First-principles data

Crystal & Symmetry & System & Functional & Remark & Result & experiment \\
\hline
ordered MnGe$_{0.0625}$Si$_{0.9375}$O$_{3}$ & #1 & - & PBE0 & - & density ρ 3.81 g/cm^3; E$_{hull}$ (compound itself excluded from the hull) 6 meV atom⁻¹ & - \\
PrGeBi & #63 & - & r²SCAN+rVV10, at 300 K with vibrations & - & V(300 K) from r2SCAN with phonon contributions 27.71 Å^3/atom & - \\
Ti5Al11 & I-4m2 & - & r²SCAN & - & ΔE$_{f}$ -0.45 eV atom⁻¹ & - \\
CaNiGa4 & Cmcm & (010) surface & r²SCAN & - & non-dissociative H$_{2}$ adsorption energy with the r2SCAN functional -0.13 eV & - \\
BaYFe$_{2}$O$_{5}$ & #51 & - & r²SCAN+U & - & density ρ 5.91 g/cm^3; E$_{hull}$ (compound itself excluded from the hull) 19 meV atom⁻¹ & - \\
SrPt$_{2}$As$_{2}$ & #14 & - & r²SCAN+rVV10 & - & ΔE$_{f}$ -0.85 eV atom⁻¹ & - \\
Zr$_{3}$O & #182 & (11$\bar{2}$1) face & the study of adsorption in HSE06+D4 (starting from r²SCAN's structures) & on one of two sides that nearly tie & H* adsorption energy ΔE$_{ads}$ (hybrid DFT, HSE06+D4) -1.42 eV & - \\
ZrMoMn & #63 & (110) face & r²SCAN & on (110), N next to Zr, H to Mn and Zr & E$_{FS}$(NH$_{3}$ dissociation, adjacent fragments, r²SCAN) -2.68 eV & - \\
CdBe$_{4}$Te$_{5}$ & #119 & - & HSE06+D3 & - & calculated E$_{gap}$ 2.33 eV & - \\
MoCrB$_{2}$ & #38 & no spin & r²SCAN & - & V/N 9.3 Å^3/atom & - \\
Sr$_{3}$Mg$_{2}$In$_{9}$ & #71 & (001) face & r²SCAN & - & surface energy per unit area 0.63 J m-2 & - \\
BiSc$_{7}$In$_{8}$Se$_{16}$ & #12 & (001) face & r²SCAN & may be polar & surface energy per unit area 0.42 J m-2 & - \\
KCuTe & P63/mmc & (11-20) surface & r²SCAN & - & surface energy per unit area 0.38 J m-2 & - \\
Lu$_{7}$HfW$_{8}$O$_{32}$ & #5 & - & HSE & - & ΔE$_{f}$ -2.70 eV atom⁻¹ & - \\
Sr26PbO27 & Fm-3m & - & r²SCAN0 & - & V/N 17.0 Å^3/atom & - \\
TiTa8 & I4/mmm & - & r²SCAN+rVV10 & - & V/N 17.8 Å^3/atom & - \\
Nd2Bi & I4/mmm & - & r²SCAN+rVV10 & - & ΔE$_{f}$ -0.87 eV atom⁻¹ & - \\
Y$_{5}$BiTe$_{5}$ & #12 & - & r²SCAN+rVV10 & - & direction-averaged CLTE at 300 K (full QHA with r2SCAN) 11.4 ×10⁻⁶ K⁻¹; absolute ratio of negative- to positive-Grüneisen mode contributions to thermal expansion at 300 K, calculated with r²SCAN 0.00 % & - \\
TlNdTe$_{4}$ & #125 & (001) face & HSE06, as a correction to r²SCAN+rVV10 & 4f levels left out & HSE06 ionization potential 3.80 eV; HSE06 electron affinity of the most stable surface 3.25 eV & - \\
kesterite ZnAg$_{2}$GeS$_{4}$ & - & - & r²SCAN & - & density ρ 4.66 g/cm^3; E$_{hull}$ (compound itself excluded from the hull) -14 meV atom⁻¹; cohesive energy of the solid 3.35 eV atom⁻¹ & ZnAg2GeS4 (tetragonal): density = 4.6799 g/cm³ (calculated from X-ray cell) \\
Ca$_{5}$Au$_{4}$ & #14 & (001) face & r²SCAN & - & work function Φ 2.81 eV & - \\
CdZn$_{2}$O$_{3}$ & #9 & - & r²SCAN+rVV10 & - & density ρ 6.21 g/cm^3; E$_{hull}$ (compound itself excluded from the hull) 57 meV atom⁻¹; cohesive energy of the solid 3.70 eV atom⁻¹ & - \\
Cd2SnSiP4 & I-4 & - & HSE & - & calculated E$_{g}$^dir 2.03 eV; calculated band-gap energy (incl. SOC) 2.02 eV & - \\
ScHf4N4 & I4/m & - & r²SCAN & - & V/N 12.9 Å^3/atom & - \\
bornhardtite (tricobalt tetraselenide) & - & (111) face & r²SCAN & - & surface energy per unit area 0.76 J m-2 & - \\
Sr$_{2}$LaN$_{2}$ & #166 & - & r²SCAN+rVV10 & - & ΔE$_{f}$ -1.06 eV atom⁻¹ & - \\
Y4MgCdGe4 & P4/mbm & - & r²SCAN & - & shear elastic modulus 58 GPa; tensile modulus 139 GPa & - \\
Mg$_{8}$AuBe$_{7}$Si$_{16}$P$_{32}$ & #82 & - & HSE & - & calculated E$_{gap}$ 0.42 eV & - \\
MnP$_{2}$O$_{7}$ & #176 & - & r²SCAN+U & - & bulk modulus K 81 GPa & - \\
WC-type vanadium(III) nitride & - & neutral N vacancy, N-rich & r²SCAN & - & defect formation energy 3.90 eV & - \\
Ca$_{3}$Ir & #62 & (111) face & r²SCAN & - & surface energy per unit area 0.67 J m-2 & - \\
Lu$_{2}$AuZn & #225 & - & r²SCAN & - & shear elastic modulus 41 GPa; tensile modulus 107 GPa & - \\